RbOCN (Ima2, No. 46) | DFT-r2SCAN | ⟨q_Bader⟩(Rb): 0.89 e | ⟨q_Bader⟩(C): 1.93 e | ⟨q_Bader⟩(O): -1.32 e | ⟨q_Bader⟩(N): -1.50 e